Computed values

When PdAg (Pmmn, no. 59) is calculated with EAM (force field), the volume is 15.8 Å³/atom.
When Hg3MgSSe3 (Pm, no. 6) is calculated with DFT-HSE06, the volume is 27.8 Å³/atom.